DFT results

With MACE-MPA-0 (machine-learned potential), we obtain for NbZr2Hf2O10 (R-3m) a shear modulus (VRH average) of 95.94 GPa, a polycrystalline Young's modulus (Hill) of 255.3 GPa, an elastic constant C11 of 381.5 GPa, an elastic constant C12 of 160.2 GPa, an elastic constant C13 of 217.7 GPa and an elastic constant C33 of 308.5 GPa.

Calculations on TaMo3S8 (P-6m2) with optB88-vdW yield an E_form of -1.25 eV/atom.

With LDA, we obtain for Al8Fe4Zr (I4/mmm) (treated as non-magnetic) (remark: doubtful: it includes the strain energy of another functional's geometry) a ΔE relative to the FM-initialized calculation of 113.1 meV per Fe atom.

Calculations on BiK2SbS4 (C2/m) with PBEsol yield a CBM effective mass of 0.24 m_e.